Simulation summary

At the rev-vdW-DF2 level, Ru_Ni in FM Ni(100) (site depth 5.2 Å) (remark: this method missed its lab check on pure metals) shows a substitution energy (Ru taken from solid Ru, Ni returned to ferromagnetic solid Ni) of 0.49 eV.
At the r2SCAN+rVV10 on rescaled rev-vdW-DF2 geometries level, a single hafnium atom substituted into the rhodium lattice 1.2 Å beneath the (110) face (remark: the same calculation in rev-vdW-DF2 missed its lab check on pure metals) shows a substitution energy (Hf taken from solid Hf, Rh returned to solid Rh) of -3.09 eV and a segregation energy (from the like site 5.2 Å deep, negative if this site is favored) of -0.42 eV.
According to r2SCAN+rVV10 on rescaled rev-vdW-DF2 geometries, a single arsenic atom substituted into the iridium lattice 4.4 Å beneath the (111) face (remark: the same calculation in rev-vdW-DF2 missed its lab check on pure metals) has a substitution energy (As taken from gaseous AsH3 minus 3/2 H2, Ir returned to solid Ir) of 1.01 eV.
According to BEEF-vdW on rescaled rev-vdW-DF2 geometries, Zr substituting for one Ru atom at a depth of 1.3 Å in Al-terminated RuAl(100) (remark: the same calculation in rev-vdW-DF2 missed its lab check on pure metals) has a substitution energy (Zr taken from solid Zr, Ru returned to solid Ru) of 1.30 eV and a segregation energy (from the like site 4.3 Å deep, negative if this site is favored) of 1.03 eV.
According to r2SCAN+rVV10 on rescaled rev-vdW-DF2 geometries, C in place of one Al atom 1.1 Å below the Al-terminated Al3Ti(110) surface (C relaxes off the site) (remark: the same calculation in rev-vdW-DF2 missed its lab check on pure metals) has a substitution energy (C taken from gaseous CH4 minus 2 H2, Al returned to solid Al) of 3.64 eV and a segregation energy (from the like site 4.0 Å deep, negative if this site is favored) of 0.16 eV.
At the rev-vdW-DF2 level, Al in place of one Sc atom in the top plane of the Sc-terminated ScSi(010) surface (axes c < a < b) (remark: this method missed its lab check on pure metals) shows a substitution energy (Al taken from solid Al, Sc returned to solid Sc) of 1.91 eV.
According to r2SCAN+rVV10 on rescaled rev-vdW-DF2 geometries, F in place of one Si atom 0.3 Å below the Si-terminated C49-TiSi2(021) surface (axes a < c < b, F relaxes off the site) (remark: the same calculation in rev-vdW-DF2 missed its lab check on pure metals; the real surface would probably be partly covered by its own adatoms) has a substitution energy (F taken from gaseous HF minus ½ H2, Si returned to solid Si) of -1.07 eV and a segregation energy (from the like site 5.1 Å deep, negative if this site is favored) of -3.16 eV.
According to RPBE on rescaled rev-vdW-DF2 geometries, F in place of one Si atom 2.1 Å below the Ru/Si-terminated CsCl-type RuSi(110) surface (remark: the same calculation in rev-vdW-DF2 missed its lab check on pure metals) has a substitution energy (F taken from gaseous HF minus ½ H2, Si returned to solid Si) of 4.53 eV and a segregation energy (from the like site 4.2 Å deep, negative if this site is favored) of 0.48 eV.
According to r2SCAN+rVV10 on rescaled rev-vdW-DF2 geometries, P in place of one Mo atom 5.0 Å below the Si-terminated tetragonal MoSi2(112) surface (remark: the same calculation in rev-vdW-DF2 missed its lab check on pure metals) has a substitution energy (P taken from gaseous PH3 minus 3/2 H2, Mo returned to solid Mo) of 5.02 eV.
According to r2SCAN+rVV10 on rescaled rev-vdW-DF2 geometries, a single antimony atom substituted into the molybdenum lattice 2.1 Å beneath the (110) face (remark: the same calculation in rev-vdW-DF2 missed its lab check on pure metals) has a substitution energy (Sb taken from gaseous SbH3 minus 3/2 H2, Mo returned to solid Mo) of -0.43 eV and a segregation energy (from the like site 4.4 Å deep, negative if this site is favored) of 0.26 eV.
According to rev-vdW-DF2, Hf replacing one Ni atom in the topmost atomic layer of the Ni-terminated (100) surface of δ-Ni2Si (axes chosen so that b < a < c) (remark: this method missed its lab check on pure metals; the clean slab may be magnetic) has a substitution energy (Hf taken from solid Hf, Ni returned to ferromagnetic solid Ni) of 0.24 eV.
At the r2SCAN+rVV10 on rescaled rev-vdW-DF2 geometries level, Ti substituting for one Si atom at a depth of 2.5 Å in Si-terminated tetragonal WSi2(112) (remark: the same calculation in rev-vdW-DF2 missed its lab check on pure metals) shows a substitution energy (Ti taken from solid Ti, Si returned to solid Si) of 0.13 eV and a segregation energy (from the like site 4.4 Å deep, negative if this site is favored) of -0.45 eV.
According to rev-vdW-DF2, Ti in place of one Al atom 4.0 Å below the Al-terminated Al3Ta(110) surface (remark: this method missed its lab check on pure metals) has a substitution energy (Ti taken from solid Ti, Al returned to solid Al) of 0.26 eV.
At the BEEF-vdW on rescaled rev-vdW-DF2 geometries level, the IrAl(110) slab with one Ti atom substituted at the Ir site 0.3 Å below its Al/Ir-terminated surface (remark: the same calculation in rev-vdW-DF2 missed its lab check on pure metals) shows a substitution energy (Ti taken from solid Ti, Ir returned to solid Ir) of 0.50 eV and a segregation energy (from the like site 4.4 Å deep, negative if this site is favored) of -1.12 eV.
At the rev-vdW-DF2 level, one tin atom incorporated on the silicon sublattice in the outermost plane of the silicon-terminated (10-12) face of TaSi2 (remark: this method missed its lab check on pure metals) shows a substitution energy (Sn taken from solid α-Sn, Si returned to solid Si) of -0.13 eV and a segregation energy (from the like site 4.2 Å deep, negative if this site is favored) of -1.78 eV.
According to r2SCAN+rVV10 on rescaled rev-vdW-DF2 geometries, a single bromine atom substituted into the copper lattice 5.4 Å beneath the (100) face (remark: the same calculation in rev-vdW-DF2 missed its lab check on pure metals) has a substitution energy (Br taken from gaseous HBr minus ½ H2, Cu returned to solid Cu) of 2.47 eV.